Within DFT (r2SCAN), GaHf₄P [I422, tetragonal] is found to have an interband contribution to ε2 at 0.5 eV of 46, an interband contribution to ε2 at 0.75 eV of 29, an interband contribution to ε2 at 1 eV of 26, an interband contribution to ε2 at 1.25 eV of 22, an interband contribution to ε2 at 1.5 eV of 19 and an interband contribution to ε2 at 2 eV of 16.
Within r2SCAN+rVV10, AuBaHoTe₃ [Cmcm, orthorhombic] is found to have a me* of 0.67 m₀.